First-principles data

Ga4AlAs5 [Cm], (010) surface, 4.0 Å film by PBEsol → electron affinity (EA) 3.74 eV
Nb4CrSi3 [I4/mcm] by PBEsol → calculated energy gap 0.00 eV
tetragonal Rb5KMo2Se8 [P-42m, no. 111] by MACE-MPA-0 (machine-learned potential) → ω_max(Γ) of the simulation cell 307.7 cm-1
hexagonal InGaSeTe [P63mc, no. 186], two-dimensional structure, number of layers: 1 by HISS+SOC → calculated energy gap 2.59 eV
triclinic LiInI4O12 [P-1, no. 2], two-dimensional structure, 2-layer slab by HSE06+D3 → average nearest-neighbour interatomic distance 1.829 Å, vertical height h between the lowest and highest atoms 15.55 Å, mean interlayer distance 8.562 Å
AgGa4Al3 [C2/m], (010) surface, 5.8 Å film by r2SCAN → calculated energy gap 0.00 eV
monoclinic MoVSe2Te2 [Pm, no. 6], two-dimensional structure, number of layers: 1 by r2SCAN → electronic density of states near the Fermi level (within about 0.2 eV) 0.413 states/eV per atom, DOS spin polarization near EF -38.36 %, max. atomic spin moment ms 1.094 μB
(11-20) hexagonal Li2Ba2SbBi surface [P-6m2, no. 187], 7.4 Å slab by LDA → electron affinity (EA) 3.42 eV
SnS2 [Fd-3m], Mo substituting for Sn, 1 in 16 by PBEsol → calculated energy gap between occupied and unoccupied states 0.174 eV
orthorhombic La4CoSb2 [Cmmm, no. 65] by vdW-DF-cx → volume 28.7 Å^3/atom
tetragonal MgRhCu2 [P4/mmm, no. 123], neutral N_i center, 32-site supercell by LDA → electronic density of states near the Fermi level (within about 0.4 eV) 0.411 states/eV per atom
Zr4SnSe10, Sc_Zr center (site 1 of 2) in a sheet, with 25% scandium by mBEEF → calculated width of the largest electronic gap close to EF 0.825 eV, calculated energy gap between occupied and unoccupied states 0.000 eV
V6CrOs5 [Immm] by r2SCAN+rVV10 → electronic density of states near the Fermi level (within about 0.4 eV) 0.975 states/eV per atom
SrCaAuZn [Amm2], (010) surface, 6.5 Å film by PBEsol → surface formation energy 0.70 J/m2
SrPt2ZnIn [I-4m2], Cu substituting for Zn, 1 in 5 by vdW-DF3-opt1 → electronic density of states near the Fermi level (within about 0.4 eV) 0.432 states/eV per atom
ScPSe [P4/nmm], As substituting for P, 6.25% As by HISS → calculated energy gap between occupied and unoccupied states 0.030 eV